DFT results

With ωB97M-V/SMD//B3LYP-D4, we obtain for the intermediate in the aqueous cleavage of the Si-O bond of Si(OH)2-O in the ring Si(OH)2O(SiH2O) (a cluster model of strained SiO2) by H3PO4 with H3O⁺ (3 further explicit waters, etchant at 1 mol/L, its parts already together, associative path; at this point: adduct) a Si-O Wiberg bond order (bond to the leaving group) of 0.62, an intrinsic atomic orbital charge on the central Si of 1.86 e and an intrinsic atomic orbital charge on the leaving O of -1.01 e.
Calculations on the reaction intermediate for Si–O bond cleavage by F⁻ in Si(OH)$_{2}$F-OSi(OH)$_{3}$ (SiO$_{2}$ cluster model) in aqueous solution (2 further explicit waters, etchant at 1 mol/L, associative path; at this point: adduct) with ωB97M-V/SMD//B3LYP-D4 yield a Si-O Wiberg bond order (bond to the leaving group) of 0.66, an intrinsic atomic orbital charge on the central Si of 1.95 e and an intrinsic atomic orbital charge on the leaving O of -1.03 e.
Calculations on the first intermediate in the aqueous cleavage of the Si-O bond of Si(CF3)(OH)2-OSiH3 (a cluster model of a low-k film or a silane's monolayer) by HF with H3O⁺ (3 further explicit waters, etchant at 1 mol/L, its parts already together, associative path; at this point: adduct) with ωB97M-V/SMD//B3LYP-D4 yield a Si-O Wiberg bond order (bond to the leaving group) of 0.69, an intrinsic atomic orbital charge on the central Si of 1.79 e, an intrinsic atomic orbital charge on the leaving O of -1.02 e and a Si-F Wiberg bond order (new bond) of 0.47.
With ωB97M-V/SMD//B3LYP-D4, we obtain for the first transition state for H$_{3}$PO$_{4}$-assisted hydrolysis of the Si–O bond in Si(GeH$_{3}$)$_{3}$-OH (SiGe cluster model) in aqueous solution (3 further explicit waters, etchant at 1 mol/L, associative path; at this point: Si-O forms and 2 H transfers) a Si-O Wiberg bond order (bond to the leaving group) of 0.53, an intrinsic atomic orbital charge on the central Si of 0.52 e, an intrinsic atomic orbital charge on the leaving O of -0.73 e and a Si-O Wiberg bond order (forming bond) of 0.14.